Calculated properties

Within HISS, amorphous InGaZnO4 (quenching rate = 270 K/ps) with one O atom replaced by N (oxygen position formerly bound to one gallium (1.89 Å) and three zinc atoms (2.04, 2.04, 2.10 Å)) (remark: a learned potential made the glass; not checked against measurements, and a related check on crystals missed; a single hole may be bound too weakly; one site in one model; may include the glass's own relaxation) is found to have a transition level ε(+/0) measured down from the CBM of 1.01 eV, a transition level ε(0/−) measured down from the CBM of 1.26 eV, a transition level ε(+/0) measured from the VBM of 2.32 eV and a transition level ε(0/−) measured from the VBM of 2.08 eV.